Simulation summary

compound & space group & system & theory & remark & result \\
\hline
a shorted capacitor of wurtzite Ga0.67Sc0.33N (0001) between W-ended WN(0001) electrodes & - & 8 cation planes thick, ordered alloy with zigzag chains of the rarer cation, NiAs-type WN strained to fit the film, single domain & RPBE on r2SCAN+rVV10 geometries & the same calculation in HSE06 missed its lab check; an interface reacted & electron Schottky barrier height with polarization pointing away from the interface 0.96 eV; φ$_{Bn}$ at the interface where P points from the film into the electrode 0.96 eV; hole barrier height for polarization directed away from the interface 2.18 eV; hole Schottky barrier height with polarization pointing toward the interface 2.18 eV \\
amorphous In-Zn oxide (In:Zn = 1:5) & - & O atom (bonded to 4 Zn; 2.82 Å from the defect) at an O vacancy holding two H (charge 0; as two H on metals; the missing O was bonded to 2 In and 2 Zn; nearest metals Zn at 2.1 Å, Zn at 2.1 Å, In at 2.2 Å, In at 2.8 Å and Zn at 3.2 Å) & HSE06 on r2SCAN geometries & such values missed their lab check; a learned potential made the glass & ¹⁷O C_Q -2.27 MHz \\
theta-aluminum oxide & - & O vacancy next to a Hf substitutional on Al (V$_{\mathrm{O}}$–Hf$_{\mathrm{Al}}$), charge 0, spin 1/2, on the Al site with 6 O at a mean 1.93 Å and the O site with 3 Al at a mean 1.79 Å, about Cs symmetry, nucleus: O with 3 Al at 1.78 to 1.87 Å, 3.95 Å from the atom with the most spin, mean of 2 alike & PBEsol on HSE06 geometries & - & isotropic hyperfine parameter a for ¹⁷O -0.99 MHz; anisotropic part b of the ¹⁷O hyperfine interaction (A∥ = a$_{iso}$ + 2b) -1.02 MHz; nuclear quadrupole coupling constant of ¹⁷O 2.62 MHz; integrated spin magnetization in the atom's Voronoi volume 0.003 electrons \\
a-InGaZnO (In:Ga:Zn = 3:2:1) & - & O atom (bonded to 3 In and 1 Ga; 3.98 Å from the defect) at an O vacancy with one H 6.8 Å away (charge +1; as H on metal; the missing O was bonded to 2 In, 1 Ga and 1 Zn; the metals nearest to the vacant site are Zn at 1.9 Å, In at 1.9 Å, Ga at 2.3 Å, In at 2.5 Å and In at 3.4 Å) & DFT-r2SCAN & not checked against measurements; a learned potential made the glass; includes a lasting rearrangement of the glass; without the cell's charged background, about 0.2 eV higher per unit of positive charge; with the core hole its sign may differ & initial-state O 1s core-level shift (CLS) from the mean O binding energy in the defect-free film -0.06 eV; initial-state O 1s core-level binding energy shift relative to the same atom in the defect-free structure -0.17 eV \\
Ru(C$_{6}$H$_{6}$)(ads) on RuAl(100) with Al termination and a precoverage of 9.3 Al/nm² & - & 1.07 nm² cell & optB88-vdW//rev-vdW-DF2 & the same calculation in rev-vdW-DF2 missed its lab check on clean surfaces & formation energy referenced to solid Ru and gas-phase CH$_{4}$ and H$_{2}$ 4.71 eV; ΔΔE_ads vs. clean surface (positive = weaker binding) -0.78 eV \\
WC & P-6m2 & P migration by the interstitial mechanism, at rest P takes a site of C and pushes that atom out, in the fastest direction, within the (001) plane, under 1 bar of P2, as if the solution stayed dilute and no compound formed & r2SCAN + harmonic transition-state theory & not checked against measurements; the small cell strains the interstitial, raising its energy; the small cell strains the saddle, raising its energy; the barrier within one plane is at rougher settings; one saddle of the network is mostly a move of host atoms, with an assumed prefactor; one hop wasn't confirmed by a DFT saddle, so a barrier may be higher & log10 P (permeability in atoms/m/s, T = 100 °C) -82.5; log10 P (permeability in atoms/m/s, T = 400 °C) -38.1; log10 P (permeability in atoms/m/s, T = 800 °C) -17.4 \\
Pca2_1 Hf$_{0.5}$Zr$_{0.5}$O$_{2}$ (100) slab in vacuum (6 cation layers) & - & polar axis c, Hf and Zr in alternate planes, 1×2 cell, bare, doped with 1 La for Hf and 1 F for O per 51 Å² cell, dopants in the outermost cation layer at the face with the lower vacuum level before doping & r2SCAN+rVV10 & not checked against measurements; the doped film is only metastable & shortest La–F distance 2.50 Å; avg. bond-vector change (far from dopants) 0.01 Å \\
Ge–O bond cleavage in Ge(OH)F$_{2}$-OSiH$_{3}$ (a cluster model of SiGe oxide) by H$_{3}$PO$_{4}$ in aqueous solution & - & 3 further explicit waters, etchant at 1 mol/L, associative path & PBE0-D3(BJ)/SMD//B3LYP-D4 & this method missed its lab check; the change with temperature is unreliable & log10 of the Eyring rate constant per bond (s⁻¹) at 80 °C and 1 M etchant 7.9; log10 of the Eyring rate constant per bond (s⁻¹) at 160 °C and 1 M etchant 7.2 \\